Computed values

compound; theory; remark; result
Nb(110) on Sr-ended SrZrO3(010) (orthorhombic perovskite structure); r2SCAN+rVV10; this method failed a lab check: a work of adhesion's change between two substrates; "interfacial cleavage energy 1.30 J/m2; effective work of adhesion min(W_sep, 2γ_metal) 1.30 J/m2; contact angle 118 °"
Ca₂V₂O₇ (001)/rhombohedral MoS₂ (0001); r2SCAN+rVV10; -; "work of separation (WoS) 0.36 J/m2; shortest interatomic distance across the interface 2.83 angstrom; interfacial dipole energy 0.14 eV"
I-42d CuInTe2(110) on F-43m InAs(110); r2SCAN+rVV10 with HSE06 band edges; this method missed its lab check; conduction band step from InAs to CuInTe₂ 0.72 eV
SrCaGe (001)/hexagonal CdS (0001)A junction; r2SCAN+rVV10 with HSE06 band edges; -; "valence band step from CdS to SrCaGe 1.97 eV; conduction band step from CdS to SrCaGe 0.64 eV"
monolayer PtSe2 on Sc(0001); r2SCAN+rVV10; the sheet didn't stay whole; "W_ad (unrelaxed) 3.705 J/m2; equilibrium interlayer distance d_eq 1.961 angstrom; contact work function 3.652 eV; ΔE_vac on adding the sheet 1.436 eV"
crystalline Zr₃NbN₄/HfSiO₄, with 4.5 interfacial O atoms per nm²; r2SCAN meta-GGA; "a learned potential made the glass; this method failed its lab check"; effective work function 4.837 eV
CuAl (001)/SrTiO₃ (100) interface; r2SCAN+rVV10 with HSE06 band edges; this method failed a lab check: a barrier's change between two metals on one substrate; "Schottky barrier Φ_n 0.18 eV; Schottky barrier Φ_p 3.16 eV"
Ru₂Si/CdZnTe₂ (001) stack; r2SCAN with HSE06 band edges; "this method failed a lab check: a barrier's change between two contacts on one III–V crystal; this method failed a lab check: a barrier's change between two nitrides or other such compounds on Si or Ge"; "Schottky barrier Φ_n 0.73 eV; Schottky barrier Φ_p 0.75 eV"
Bi₂O₂Te (101)/LuTaO₄ (010) junction; r2SCAN+rVV10 with HSE06 band edges; -; valence band step from LuTaO₄ to Bi₂O₂Te 4.45 eV
FeAs₂ (010)/LaVO₄ (010); r2SCAN+rVV10; -; "work of separation (WoS) 0.73 J/m2; shortest interatomic distance across the interface 2.07 angstrom; interfacial dipole energy 0.49 eV"
interface of Cd₀.₇₅Mg₀.₂₅S₀.₅Se₀.₅ with Hg₀.₂₅Zn₀.₁₈₇₅Mg₀.₅₆₂₅S grown on InP(001); HSE06 + SOC; -; "conduction band step from Cd₀.₇₅Mg₀.₂₅S₀.₅Se₀.₅ to Hg₀.₂₅Zn₀.₁₈₇₅Mg₀.₅₆₂₅S 0.196 eV; valence band step from Hg₀.₂₅Zn₀.₁₈₇₅Mg₀.₅₆₂₅S to Cd₀.₇₅Mg₀.₂₅S₀.₅Se₀.₅ 0.216 eV; calculated band gap of Cd₀.₇₅Mg₀.₂₅S₀.₅Se₀.₅ 2.144 eV; calculated band gap of Hg₀.₂₅Zn₀.₁₈₇₅Mg₀.₅₆₂₅S 2.556 eV"
monolayer SnSe2 on graphite; r2SCAN+rVV10 with HSE06 band edges; this method failed a lab check: a barrier's change between two contacts, against spectra; "Schottky barrier Φ_n 0.208 eV; Schottky barrier Φ_p 1.227 eV"